Zr₂Ni₂Cu (Immm, orthorhombic) by DFT (r2SCAN) → mean Bader basin volume (Zr) 14.8 Å³, mean Bader basin volume (Ni) 16.2 Å³, mean Bader basin volume (Cu) 15.2 Å³
Cu2CrTi3(PO4)6 (P1) by r2SCAN+U → site moments (Cr) 2.39 μB
NbIr₄Al₅ (P4/mmm, tetragonal) by DFT (r2SCAN) → bulk modulus 221 GPa
Ti₂PdPt (P4/mmm, tetragonal) by DFT (r2SCAN) → sizes of spin moments (with spin-orbit coupling, Ti) 0.61 μB
Ni₇Pt₃ (C2/m, monoclinic) by DFT (r2SCAN) → sizes of spin moments (with spin-orbit coupling, Ni) 0.90 μB, sizes of spin moments (with spin-orbit coupling, Pt) 0.36 μB, net spin moment (with spin-orbit coupling) 6.86 μB per formula unit
K3IrO5 (P3121) by r2SCAN shifted to the HSE06 gap → calculated onset above band gap 0.09 eV, onset of direct absorption at 10 per μm 2.41 eV, direct absorption at 589 nm 0.00 per μm, efficiency of an ideal solar cell 0.5 μm thick by direct absorption 11.5 %
6H-Ba₃SmIr₂O₉ by DFT (r2SCAN) → resistivity times mean free path along worst axis 137 ×10⁻¹⁶ Ω m², spin polarisation of current -72 %
LaCm₃(PO₄)₄ (Cm, monoclinic) by DFT (r2SCAN) → other spins edge below the valence band top 0.01 eV, other spins edge above the conduction band bottom 0.19 eV